First-principles data

According to transition-state theory on r2SCAN+rVV10 (no better than guessing on published processes), the initial uptake of tetrakis(dimethylamido)molybdenum with no inhibitor on bare Mo(110) vs. hydroxylated m-ZrO₂(1̄11), σ(μ-OH) = 4.5 nm⁻² (precursor at 10 Pa) (remark: this method missed its lab check on sticking probabilities; first steps on ideal surfaces, not a film's selectivity; this approach missed its lab check on selectivity; uptake on Mo(110) may be too high) has a log10 uptake rate on Mo(110) minus log10 uptake rate on ZrO₂ at 150 °C of 0.0, a log10 uptake rate on Mo(110) minus log10 uptake rate on ZrO₂ at 250 °C of 1.1 and a log10 uptake rate on Mo(110) minus log10 uptake rate on ZrO₂ at 350 °C of 2.5.